Computed values

formula & system & theory & remark & log10 of the net rate per site in s⁻¹ at 150 °C, ignoring competing reactions & log10 of the net rate per site in s⁻¹ at 250 °C, ignoring competing reactions & log10 of the net rate per site in s⁻¹ at 350 °C, ignoring competing reactions \\
\hline
amorphous SiO2 with 4.1 OH per nm² & reaction O-H* + HfI4 → O-HfI3* + HI at a full inhibitor layer of butylphosphonic acid (bound by BuPO3H2 + OH* → PC4H10O3* + H2O; 3.4 per nm²), 1.45 nm² cell, gas at 10 Pa & transition-state theory on optB88-vdW//r²SCAN+rVV10 & not checked against measurements; an unconfirmed saddle; one patch of a glass that a learned potential made; the separated products may be too high; the slab has a lower form; with estimated vibrations & -18.4 & -12.4 & -8.8 \\
NH$_2$/NH-terminated amorphous Si$_3$N$_4$ (4.3 NH$_2$/nm², 4.3 NH/nm²) & reaction Mo(MeCp)(CO)2(NO) → Mo(MeCp)(CO)(NO)* + CO (Mo(MeCp)(CO)2(NO) = dicarbonyl(methylcyclopentadienyl)(nitrosyl)molybdenum) at a full inhibitor layer of acetylacetone (enol) (bound by Hacac + NH2* → C5H7O2* + NH3; 3.4 per nm²), less one molecule per cell,, surface cell area 1.16 nm², p = 10 Pa & transition-state theory on optB88-vdW//r²SCAN+rVV10 & not checked against measurements; an unconfirmed saddle; its edge-sharing tetrahedra may be unusually reactive; one patch of a glass that a learned potential made; the slab has a lower form; with estimated vibrations & -18.7 & -15.4 & -13.2 \\